Calculated properties

vdW-DF-cx run on rhombohedral Cs2FI (R-3m, #166) finished: elastic tensor component C13 = 13.29 GPa, elastic tensor component C33 = 29.67 GPa, elastic tensor component C44 = 13.12 GPa
PBE+D3(BJ) run on rhombohedral ReSSe (R3m, #160) finished: elastic tensor component C13 = 37.82 GPa, elastic tensor component C33 = 62.71 GPa, elastic tensor component C44 = 18.04 GPa, ν_VRH = 0.256